{"compound": "SrTi2Ir2", "space_group": "I4/mmm, tetragonal", "method": "r2SCAN", "minimum titanium–iridium bond distance d_min [Å]": 2.56, "minimum strontium–iridium bond distance d_min [Å]": 3.32}
{"compound": "Ca2CuGa", "space_group": "P21/m, monoclinic", "method": "r2SCAN", "minimum copper–gallium bond distance d_min [Å]": 2.43, "minimum calcium–copper bond distance d_min [Å]": 3.03}
{"compound": "PtAu3Sn6", "space_group": "P21/c, monoclinic", "method": "r2SCAN", "minimum platinum–tin bond distance d_min [Å]": 2.67, "minimum gold–tin bond distance d_min [Å]": 2.72}
{"compound": "VO2 (vanadium dioxide)", "space_group": "P-1, triclinic", "method": "r²SCAN+U", "minimum vanadium–oxygen bond distance d_min [Å]": 1.66}
{"compound": "C20H40Cl2CoN8O6", "space_group": "P-1, triclinic", "method": "r²SCAN+rVV10", "minimum hydrogen–oxygen bond distance d_min [Å]": 0.97, "minimum hydrogen–carbon bond distance d_min [Å]": 1.07, "minimum nitrogen–carbon bond distance d_min [Å]": 1.32, "minimum nitrogen–cobalt bond distance d_min [Å]": 2.10, "minimum hydrogen–chlorine bond distance d_min [Å]": 2.15}
{"compound": "YS2 (yttrium disulfide)", "space_group": "P21/c, monoclinic", "method": "r2SCAN", "nearest-neighbour S–S distance [Å]": 2.14, "minimum yttrium–sulfur bond distance d_min [Å]": 2.77}
{"compound": "Ti2WSn", "space_group": "P4/mmm, tetragonal", "method": "r2SCAN", "minimum titanium–tin bond distance d_min [Å]": 2.82, "minimum titanium–tungsten bond distance d_min [Å]": 2.82}
{"compound": "Zr4PtAl", "space_group": "I422, tetragonal", "method": "r2SCAN", "minimum platinum–aluminum bond distance d_min [Å]": 2.66, "minimum zirconium–platinum bond distance d_min [Å]": 2.89}
{"compound": "Mg4In2Ga", "space_group": "Cmcm, orthorhombic", "method": "r2SCAN", "minimum magnesium–gallium bond distance d_min [Å]": 2.84, "minimum magnesium–indium bond distance d_min [Å]": 2.91}
{"compound": "La2ZnRuO6", "space_group": "P21/m, monoclinic", "method": "r2SCAN", "minimum ruthenium–oxygen bond distance d_min [Å]": 1.94, "minimum zinc–oxygen bond distance d_min [Å]": 2.02, "minimum lanthanum–oxygen bond distance d_min [Å]": 2.33}
{"compound": "SrMoF6", "space_group": "P-1, triclinic", "method": "r²SCAN+U", "minimum molybdenum–fluorine bond distance d_min [Å]": 1.94, "minimum strontium–fluorine bond distance d_min [Å]": 2.65}
{"compound": "SrRh2O4", "space_group": "Pnma", "method": "r2SCAN", "minimum rhodium–oxygen bond distance d_min [Å]": 2.05, "minimum strontium–oxygen bond distance d_min [Å]": 2.48}
{"compound": "C12H16OSe2", "space_group": "P-1, triclinic", "method": "r²SCAN+rVV10", "minimum carbon–hydrogen bond distance d_min [Å]": 1.08, "nearest-neighbour C–C distance [Å]": 1.39, "minimum carbon–oxygen bond distance d_min [Å]": 1.41, "minimum carbon–selenium bond distance d_min [Å]": 1.97}
{"compound": "Al5Sb3Po3", "space_group": "Pmm2", "method": "r²SCAN+rVV10", "minimum aluminum–polonium bond distance d_min [Å]": 2.66, "minimum aluminum–antimony bond distance d_min [Å]": 2.66}
{"compound": "In4SnBr6", "space_group": "P4/mnc, tetragonal", "method": "r²SCAN+rVV10", "minimum tin–bromine bond distance d_min [Å]": 2.90, "minimum indium–bromine bond distance d_min [Å]": 3.24}
{"compound": "Mn13Ga9", "space_group": "C2/m, monoclinic", "method": "r2SCAN", "minimum manganese–gallium bond distance d_min [Å]": 2.54, "nearest-neighbour Mn–Mn distance [Å]": 2.63}
{"compound": "Y3P2S", "space_group": "P-3m1, trigonal", "method": "r2SCAN", "minimum yttrium–phosphorus bond distance d_min [Å]": 2.76, "minimum yttrium–sulfur bond distance d_min [Å]": 2.86}
{"compound": "AgZnPO4", "space_group": "I-4", "method": "r2SCAN", "minimum phosphorus–oxygen bond distance d_min [Å]": 1.54, "minimum zinc–oxygen bond distance d_min [Å]": 1.95, "minimum silver–oxygen bond distance d_min [Å]": 2.38}
{"compound": "Tl3TaSe3S", "space_group": "R3m, rhombohedral", "method": "r²SCAN+rVV10", "minimum tantalum–sulfur bond distance d_min [Å]": 2.26, "minimum tantalum–selenium bond distance d_min [Å]": 2.41, "minimum thallium–sulfur bond distance d_min [Å]": 3.09}
{"compound": "SrLa2GaN", "space_group": "P4/mmm, tetragonal", "method": "r²SCAN+rVV10", "minimum lanthanum–nitrogen bond distance d_min [Å]": 2.53, "minimum strontium–nitrogen bond distance d_min [Å]": 2.57, "minimum strontium–gallium bond distance d_min [Å]": 3.57}
{"compound": "Ta2SeS2", "space_group": "P21/m, monoclinic", "method": "r2SCAN", "minimum tantalum–sulfur bond distance d_min [Å]": 2.41, "minimum tantalum–selenium bond distance d_min [Å]": 2.72}
{"compound": "U2Sn2S7", "space_group": "Imm2", "method": "r2SCAN", "minimum tin–sulfur bond distance d_min [Å]": 2.60, "minimum uranium–sulfur bond distance d_min [Å]": 2.67}
{"compound": "BaIrGe2", "space_group": "Cmcm, orthorhombic", "method": "r2SCAN", "minimum iridium–germanium bond distance d_min [Å]": 2.47, "minimum barium–germanium bond distance d_min [Å]": 3.34}
{"compound": "Tl9BiTe6", "space_group": "I4/m", "method": "r²SCAN+rVV10", "minimum bismuth–tellurium bond distance d_min [Å]": 3.17, "minimum thallium–tellurium bond distance d_min [Å]": 3.18}